DFT results

Within r2SCAN, ordered ZnS0.25Se0.75 [Cm] (-1.5% biaxial strain in the (001) plane, other dimensions held) is found to have a min. optical phonon freq. at Γ (imag. as negative) of 54.99 cm⁻¹, an orientationally averaged electronic relative permittivity εr,∞ of 6.143 and a n_avg (long-wavelength limit, mean over directions) of 2.478.
Within SevenNet-0+D3(BJ) (machine-learned potential), ScNbO4 [F-43m] (on the lattice of AlNbO4) is found to have a min. optical phonon freq. at Γ (imag. as negative) of -265.3 cm⁻¹.
Within r²SCAN+D3(BJ), SSe3SnZr [P3m1] is found to have a min. optical phonon freq. at Γ (imag. as negative) of 24.34 cm⁻¹.
CrNaS4Ti [Cm] was studied in HSE06, where its min. optical phonon freq. at Γ (imag. as negative) equals 51.19 cm⁻¹.
Within PET-OMAD-S (machine-learned potential), AsGa2InP2 [Imm2] is found to have a min. optical phonon freq. at Γ (imag. as negative) of 61.66 cm⁻¹, a directionally averaged lattice thermal conductivity κL at 300 K of 21.73 W/mK and an orientation-averaged phonon thermal conductivity at 300 K for isotopically pure material of 21.98 W/mK.
Within PET-OMAD-S (machine-learned potential), HfN4NbTi2 [I4/mmm] is found to have a min. optical phonon freq. at Γ (imag. as negative) of -63.17 cm⁻¹.
Cl4MgNaRb [I4mm] was studied in r2SCAN, where its min. optical phonon freq. at Γ (imag. as negative) equals -70.45 cm⁻¹, its orientationally averaged electronic relative permittivity εr,∞ equals 2.475, its n_avg (long-wavelength limit, mean over directions) equals 1.573 and its ne − no equals -0.008.
Within r2SCAN, TaNi5 [F-43m] is found to have a min. optical phonon freq. at Γ (imag. as negative) of 105.4 cm⁻¹.
Within HSE06, PtRh2W3 [P4/mmm] is found to have a min. optical phonon freq. at Γ (imag. as negative) of 82.41 cm⁻¹.
Within r2SCAN, Mg6Ga3Si2Ge [C2] (-2.4% biaxial strain in the (001) plane, other dimensions held) is found to have a min. optical phonon freq. at Γ (imag. as negative) of 86.81 cm⁻¹.
Within rVV10, MoSSe [Cm] is found to have a min. optical phonon freq. at Γ (imag. as negative) of 115.5 cm⁻¹.
Within HSE06, LaMgNi2P2 [P-3m1] is found to have a min. optical phonon freq. at Γ (imag. as negative) of 117.4 cm⁻¹.
Within r2SCAN, F6InNa2Tl [R3] is found to have a min. optical phonon freq. at Γ (imag. as negative) of 51.68 cm⁻¹, an orientationally averaged electronic relative permittivity εr,∞ of 2.358, a n_avg (long-wavelength limit, mean over directions) of 1.536 and a ne − no of -0.009.
Within rVV10, Br4NbOTl [C2] (at 2 GPa) is found to have a min. optical phonon freq. at Γ (imag. as negative) of 33.35 cm⁻¹.
Within PBEsol, Mg3SSe2 [Immm] (-2% biaxial strain in the (001) plane) is found to have a min. optical phonon freq. at Γ (imag. as negative) of 106.9 cm⁻¹, a directionally averaged lattice thermal conductivity κL at 300 K of 8.593 W/mK and an orientation-averaged phonon thermal conductivity at 300 K for isotopically pure material of 8.794 W/mK.
Within HSE06, Mo2P3 [P-6m2] (+2.25% biaxial strain in the (0001) plane, other dimensions held) is found to have a min. optical phonon freq. at Γ (imag. as negative) of 146.4 cm⁻¹.
Within HSE06, Nb4Rh4Ga2BiSb [I-4] is found to have a min. optical phonon freq. at Γ (imag. as negative) of 97.62 cm⁻¹.
AsCuLa2S5 [Ima2] (on the lattice of La2CuSbS5) was studied in HSE06, where its min. optical phonon freq. at Γ (imag. as negative) equals -44.89 cm⁻¹.
Within PBEsol, CsF5Pb2 [I4/mmm] (+1.6% uniaxial strain along [100]) is found to have a min. optical phonon freq. at Γ (imag. as negative) of 44.39 cm⁻¹, an orientationally averaged electronic relative permittivity εr,∞ of 3.329 and a n_avg (long-wavelength limit, mean over directions) of 1.825.
Ca2Pt3Si [R-3m] was studied in HSE06, where its min. optical phonon freq. at Γ (imag. as negative) equals 75.05 cm⁻¹.
BCCs [P-6m2] was studied in PET-OMAD-S (machine-learned potential), where its min. optical phonon freq. at Γ (imag. as negative) equals 151.3 cm⁻¹.
Cu3Sn [I4/mmm] was studied in LDA, where its min. optical phonon freq. at Γ (imag. as negative) equals 109.9 cm⁻¹.
Within PBEsol, NiZr3 [P4/mmm] is found to have a min. optical phonon freq. at Γ (imag. as negative) of 106.8 cm⁻¹, a phonon resistivity ρph perpendicular to c at T = 300 K of 40.92 uOhm cm, a 300 K lattice-scattering resistivity along c of 46.51 uOhm cm, an EPC constant λ of 0.762 and an electronic MFP λe (T = 300 K) of 3.319 nm.
Within r2SCAN, CaMgRa2Se4 [P2/m] is found to have a min. optical phonon freq. at Γ (imag. as negative) of 42.54 cm⁻¹, an orientationally averaged electronic relative permittivity εr,∞ of 5.312 and a n_avg (long-wavelength limit, mean over directions) of 2.305.
Within LDA, zincblende zinc oxide (+2.4% uniaxial strain along [001], other dimensions held) is found to have a min. optical phonon freq. at Γ (imag. as negative) of 384.1 cm⁻¹.
Within PBEsol, ordered ZnS0.2Se0.8 [R3m] (-2.4% biaxial strain in the (11-20) plane) is found to have a min. optical phonon freq. at Γ (imag. as negative) of 36.56 cm⁻¹.
Within r²SCAN+D3(BJ), BrClTa [P3m1] (remark: doubtful: the cells may be in different spin or electronic states, so their differences needn't come from the stated change) is found to have a min. optical phonon freq. at Γ (imag. as negative) of 138.8 cm⁻¹.
Br2Cl2GeNa2 [Cmmm] (+3% uniaxial strain along [010]) was studied in AM05, where its min. optical phonon freq. at Γ (imag. as negative) equals 30.09 cm⁻¹.
Within PET-OMAD-S (machine-learned potential), AuBr4K5 [C2/m] is found to have a min. optical phonon freq. at Γ (imag. as negative) of 34.22 cm⁻¹.
Within r2SCAN, ordered In0.4Al0.6As [I-4m2] is found to have a min. optical phonon freq. at Γ (imag. as negative) of 50.68 cm⁻¹.
TiNiAg [I4mm] was studied in HSE12s, where its min. optical phonon freq. at Γ (imag. as negative) equals 154.4 cm⁻¹.
AuI [P-3m1] was studied in r²SCAN+D3(BJ), where its min. optical phonon freq. at Γ (imag. as negative) equals -54.47 cm⁻¹.